Simulation summary

anatase HfO₂, substitutional Nb impurity at the Hf site (Nb_Hf), 1 out of 10 / DFT-PBE / M_tot per cell: 0.999 μ_B / highest spin magnetic moment among all atomic sites: 0.682 μ_B
orthorhombic ordered Sn₀.₂₅Ge₀.₂₅Si₀.₅O₂ (Cmm2), substitutional In impurity at the Si site (In_Si) (site 1 of 2), 1 out of 4 / DFT (LDA) (remark: doubtful) / M_tot per cell: 0.322 μ_B / highest spin magnetic moment among all atomic sites: 0.075 μ_B
InAl4P3As2 (Cm), neutral P vacancy (site 3 of 3), 30-atom cell / hybrid DFT (HSE06) (remark: doubtful) / M_tot per cell: 0.000 μ_B / highest spin magnetic moment among all atomic sites: 0.000 μ_B
rhombohedral Ge₂SiN₄ (R3m), neutral vacant Ge site (Va_Ge) (6-fold site), 28-site supercell / DFT-PBEsol / M_tot per cell: 3.965 μ_B / highest spin magnetic moment among all atomic sites: 0.469 μ_B
Bi₂Sb₄Te₉, neutral Sb-on-Te antisite defect (Sb_Te) (site 3 of 9) in a sheet, 30-site supercell / DFT-PBEsol (remark: doubtful) / M_tot per cell: 0.000 μ_B / highest spin magnetic moment among all atomic sites: 0.000 μ_B
rhombohedral GeSi₂N₄ (R3m), substitutional C impurity at the N site (C_N) (site 3 of 4), 1 out of 16 / MS2 (remark: doubtful) / M_tot per cell: 0.375 μ_B / highest spin magnetic moment among all atomic sites: 0.125 μ_B
InGaTe2, Ge substituting for Ga in a sheet, 11.1% Ge / DFT-PBEsol (remark: doubtful) / M_tot per cell: 0.500 μ_B / highest spin magnetic moment among all atomic sites: 0.040 μ_B
tetragonal ZrO₂, substitutional Ta impurity at the Zr site (Ta_Zr), 12.5% Ta-doped / vdW-DF2 / M_tot per cell: 0.906 μ_B / highest spin magnetic moment among all atomic sites: 0.569 μ_B
trigonal Zn₃Cd₃S₄Se₂ (P3m1), substitutional Cu impurity at the Zn site (Cu_Zn) (next to 4 S), 1 out of 9 / DFT-PBE (remark: doubtful: the moment doesn't fit the electron count, so bands are partly filled on this k-mesh) / M_tot per cell: 0.571 μ_B / highest spin magnetic moment among all atomic sites: 0.222 μ_B
trigonal Sn₂HfS₅Se (P3m1), substitutional Sb impurity at the Se site (Sb_Se), 1 out of 4 / DFT (LDA) (remark: doubtful) / M_tot per cell: 0.001 μ_B / highest spin magnetic moment among all atomic sites: 0.000 μ_B
tetragonal ordered Hf₀.₅Zr₀.₅GeO₄ (I-4), substitutional Bi impurity at the Ge site (Bi_Ge) (site 2 of 2), 1 out of 4 / DFT-PBEsol (remark: doubtful: the moment doesn't fit the electron count, so bands are partly filled on this k-mesh) / M_tot per cell: 0.815 μ_B / highest spin magnetic moment among all atomic sites: 0.132 μ_B
hexagonal Co₃GdB₂ (P6/mmm), substitutional C impurity at the B site (C_B), 25% C-doped / PBE+U (remark: doubtful) / M_tot per cell: 13.84 μ_B
monoclinic NbYO₄ (P2/c), neutral vacant Nb site (Va_Nb), 24-site supercell / DFT-PBEsol / M_tot per cell: 5 μ_B / highest spin magnetic moment among all atomic sites: 0.748 μ_B
GaSc5N6 (P-6m2), neutral Sc vacancy (site 2 of 3), 36-atom cell / DFT (r2SCAN) (remark: doubtful: the moment doesn't fit the electron count, so bands are partly filled on this k-mesh) / M_tot per cell: 2.559 μ_B / highest spin magnetic moment among all atomic sites: 0.392 μ_B
monoclinic TiSrGeO₅ (P2₁/c), substitutional Ga impurity at the Ge site (Ga_Ge), 1 out of 4 / DFT (r2SCAN) / M_tot per cell: 1 μ_B / highest spin magnetic moment among all atomic sites: 0.271 μ_B
rutile MgF2 (P42/mnm), In substituting for Mg, 1 in 8 / DFT-PBEsol / M_tot per cell: 0.926 μ_B / highest spin magnetic moment among all atomic sites: 0.160 μ_B